(10-10) hexagonal CoNiGe surface (P-62m, hexagonal), 17.1 Å film | HSE | calculated energy gap: 0.00 eV
Ta5Mo2 (R-3m) | AM05 | E_f: -0.11 eV atom⁻¹
ScGa2AlO6 (C2/c), (001) surface, 10.3 Å film | DFT-LDA | EA: 4.35 eV
KNaMnH6 (F-43m) | mTASK | electron effective mass: 0.92 mₑ